Task: estimate the HISS result for a vacant oxygen site paired with a sulfur atom occupying an oxygen lattice site in beta-gallium oxide (on O bonded to 3 Ga at 1.91 Å on average and O bonded to 4 Ga at 2.01 Å on average, magnetization 1 μB per cell at charge +3 and 0 μB per cell at charge +2) (remark: one charge is never the lowest (negative U); the same atoms are lower as another defect; the pair isn't bound at some charges; such values missed their lab check).
Answer: relaxation energy (charge +3, from the geometry of charge +2) 1.15 eV, Huang Rhys factor (charge +3, from the geometry of charge +2) 31, effective phonon energy (charge +3, along the +3/+2 configuration coordinate) 31 meV, relaxation energy (charge +2, from the geometry of charge +3) 1.53 eV, Huang Rhys factor (charge +2, from the geometry of charge +3) 36 and effective phonon energy (charge +2, along the +3/+2 configuration coordinate) 38 meV

Q: What does DFT (r2SCAN) give for a titanium atom occupying a lanthanum lattice site in A-lanthanum oxide (overall spin moment 0 μB when the defect charge is -1, 1 μB when it is -2) (remark: the spin is unsure; a lower electronic state was found; from an extrapolated curve; such values missed their lab check)?
A: The relaxation energy (charge -2, from the geometry of charge -1) is 0.77 eV and the Huang Rhys factor (charge -2, from the geometry of charge -1) is 25.